DFT results

[HISS] SnPb2S2I2 (C2/m): cell volume per atom = 34.6 Å³/atom
[rVV10] Na2CdSnTe4 (I-4): cell volume per atom = 38.7 Å³/atom
[HSE06] LaCuZn2 (R3m) (remark: doubtful: it includes the strain energy of another functional's geometry): ΔEf = -0.25 eV atom⁻¹
[HSE06] MgV2O6 (C2/m): computed Eg^dir = 4.294 eV
[PBEsol] Cu2P (Fm-3m): elastic stiffness c44 = 61.68 GPa, directionally averaged bare plasma frequency = 7.059 eV, (ρλ)_avg over directions = 8.136 10⁻¹⁶ Ω m², Poisson's ratio (Voigt–Reuss–Hill average) = 0.334, longitudinal wave velocity of the polycrystalline aggregate = 5.630 km s⁻¹, transverse sound velocity vt of the polycrystalline aggregate = 2.812 km s⁻¹
[PET-OMat-S (machine-learned potential)] AuAsTe4 (C2/m), at 1.5 GPa: cell volume per atom = 26.7 Å³/atom
[PBEsol] Pt6CdAg3 (Pm): density of states N(E) averaged over approximately EF ± 0.4 eV = 0.705 states/eV per atom, G_VRH = 65.31 GPa, Young's modulus E in the Hill approximation = 177.5 GPa, highest phonon frequency at q = 0 for the cell used in the calculation = 213.0 cm-1, enthalpy of mixing ΔH_mix from the R-3m end members Pt3Ag2 and Pt3Cd2 = -21.51 meV atom⁻¹, Poisson's ratio (Voigt–Reuss–Hill average) = 0.359
[r2SCAN] Al3SbTe2 (Immm): lowest optical-branch frequency at the BZ center (negative for an imaginary mode) = 84.29 cm-1